Simulation summary

According to PET-MAD-S 1.6 (machine-learned potential), HfZrTiRuN4 in Pm (2 + 2 superlattice) has a bulk modulus B of 251 GPa. According to HSE12, CuLiSr2P2 in No. 25 (superlattice with a 1 + 1 repeat) has a bulk modulus B of 56 GPa. According to PET-OMat-S (machine-learned potential), Nb2PB in No. 194 has a bulk modulus B of 194 GPa. According to EAM (force field), Ni3Cu3Pt2Co4 in No. 26 (superlattice with a 2 + 2 repeat) has a bulk modulus B of 177 GPa. According to PET-MAD-S 1.6 (machine-learned potential), ordered ZrSi0.5Ge0.5 in No. 26 (superlattice with a 1 + 1 repeat) has a bulk modulus B of 122 GPa. At the MACE-MPA-0 (machine-learned potential) level, CuCeSi in No. 194 shows a bulk modulus B of 74 GPa. According to optB88-vdW, WZrSe4 in No. 160 (superlattice with a 1 + 1 repeat) has a bulk modulus B of 43 GPa. According to PET-MAD-S 1.6 (machine-learned potential), In4Ir in No. 69 has a bulk modulus B of 74 GPa. At the Stillinger-Weber (force field) level, ordered ZnS0.5Te0.25Se0.25 in No. 82 (superlattice with a 1 + 1 repeat) shows a bulk modulus B of 82 GPa. At the DFT (LDA) level, ordered Rb0.5K0.5CuC2 in No. 115 (superlattice with a 1 + 1 repeat) (remark: doubtful: it relaxed to a cell whose proportions differ from the given one's by over 8%) shows a bulk modulus B of 37 GPa. According to EAM (force field), AgCuCo4 in No. 123 (superlattice with a 1 + 1 repeat) has a bulk modulus B of 141 GPa. According to DFT (PBEsol), FeCu3Se4 in No. 215 has a bulk modulus B of 36 GPa. According to PBEsol+D3(BJ), CuAu-ordered InCuSe2 has a bulk modulus B of 70 GPa. As measured, InCuSe2 (I-42d) has a bulk modulus of 75 GPa. According to PET-MAD-S 1.6 (machine-learned potential), TiZnGa in P63/mmc has a bulk modulus B of 101 GPa. At the MACE-MPA-0 (machine-learned potential) level, ordered Nb2Co2In0.5Ga0.5 in No. 26 (superlattice with a 2 + 2 repeat) shows a bulk modulus B of 189 GPa. At the SevenNet-l3i5+D3(BJ) (machine-learned potential) level, CdSiAsP in No. 81 (superlattice with a 2 + 2 repeat) shows a bulk modulus B of 69 GPa.